Computed values

[DFT-r2SCAN] AuSb [R-3m, rhombohedral], Bi substitutional on Sb (Bi_Sb), 1 in 14: density of states within about 0.4 eV of the Fermi level = 0.441 states/eV per atom
[r2SCAN+rVV10] (110) cobalt monoboride surface [I41/amd, tetragonal], 4.1 Å film: surface energy = 2.57 J/m²
[DFT-r2SCAN] KZrTe2, (11-20) slab, about 8 Å thick (on the ordered crystal's own axes), with Rb for the outermost K: density of states within about 0.2 eV of the Fermi level = 0.547 states/eV per atom
[DFT-HSE06] ordered Mg0.5Hg0.5Te [P-4m2, tetragonal], neutral H interstitial (H_i), 32-atom cell: computed widest gap near the Fermi level = 1.289 eV, computed gap between filled and empty levels = 0.000 eV
[DFT-PBEsol] MnPtCu2 [I4/mmm], (100) surface, 7.4 Å film: work function = 4.57 eV
[HISS] (10-10) MgCu3Ga2 surface [P63/mmc, hexagonal], 10.8 Å film (remark: doubtful: it includes the strain energy of another functional's geometry): surface energy = 1.31 J/m²
[DFT-PBEsol] LaYSbTe [R3m, rhombohedral], neutral vacancy on the Te sublattice (V_Te), 28-atom cell, from the pure elements: defect formation energy = 3.95 eV
[GAM] AgCuBiO4 [Imma], neutral Bi-on-Cu antisite, 28-atom cell (remark: doubtful: the run may have ended in a false, metastable or unconverged electronic or spin state): density of states within about 0.4 eV of the Fermi level = 0.375 states/eV per atom, net spin moment of the cell = 0.001 μB, largest spin moment on one atom = 0.000 μB
[SevenNet-0 (machine-learned potential)] InGeO3 [P-31m], (10-10) surface, 4.6 Å film: surface energy = 0.85 J/m²
[DFT-PBEsol] Ca2MgPt2 [Immm], (100) surface, 8.6 Å film: surface energy = 1.08 J/m²
[optB88-vdW] PtIn2 [Fm-3m, cubic]: density of states within about 0.4 eV of the Fermi level = 0.416 states/eV per atom
[r2SCAN+rVV10] Co5NiSe8 [I-4m2, tetragonal], neutral vacancy on the Se sublattice (V_Se) (next to 4 Co), 28-atom cell: density of states within about 0.4 eV of the Fermi level = 0.541 states/eV per atom, spin polarisation near the Fermi level = 2.83 %, largest spin moment on one atom = 1.852 μB